How well do first-principles methods describe KCaI3 (Cmcm)?

Density
- calculated, r2SCAN+rVV10: 3.88 g/cm³
- calculated, r²SCAN: 3.75 g/cm³
- calculated, HSE: 3.688 g/cm³
- calculated, GGA-PBE: 3.64 g/cm³
- calculated, vdW-DF-cx: 3.9 g/cm³
- measured: 3.81 g/cm³